Crystal & Symmetry & Case & Theory & Result \\
\hline
Ir$_2$Pt$_3$P$_{10}$ & P2$_1$/c, no. 14 & (001)-oriented surface & r²SCAN & surface energy 1.9 J/m2 \\
Zn$_2$Al$_3$SiAsTe$_7$ & Pm, no. 6 & gap: HSE06, wavelength: 193, thickness: 500 & r2SCAN with independent particles and HSE06's gap & spread of the onset of absorption between polarisations 0.16 eV; absorption coefficient at 193 nm 156.66 per μm; limiting solar efficiency of a film 500 nm thick 15.0 %; electronic permittivity by independent particles 7.93 \\
K$_2$Ge$_2$O$_3$ & R-3m, no. 166 & carriers: both & a thermal average over PBEsol's bands (fitted to HSE06's, with spin-orbit coupling) & electrons' conductivity mass on HSE06's bands 0.526 mₑ \\
HgCdSnS4 & I-4 & - & HSE06 & calculated band gap 2.0 eV \\
BeGe$_4$Te$_5$ & P3m1, no. 156 & - & a fit to the RPA's screening (on r2SCAN's bands) & inverse range of the screening 1.19 Å⁻¹ \\
NiRh$_3$Si$_8$ & Pm-3m, no. 221 & - & r²SCAN & density 5.67 g/cm³; energy above competing phases 25 meV/atom; cohesive energy 5.35 eV/atom; states at Fermi level 0.20 per eV per atom \\
K$_2$Mn$_2$VO$_4$(AsO$_4$) & R3, no. 146 & - & r2SCAN+U & volume 16 Å³/atom \\
Dy2PbN(10-12) surface & #194 & - & r²SCAN & surface energy 1.2 J/m2 \\
TaZn$_2$ & Fd-3m, no. 227 & - & r²SCAN & volume 15 Å³/atom \\
MgCo$_2$MnO$_6$ & R3, no. 146 & - & r2SCAN+U & bulk modulus 214 GPa \\
ZnBeTe$_2$ & R3m, no. 160 & - & r2SCAN+rVV10 & energy of formation -0.5 eV/atom \\
Ta$_2$WSb & P4$_2$/mmc, no. 131 & (210)-oriented surface & r2SCAN+rVV10 & surface energy 2.4 J/m2 \\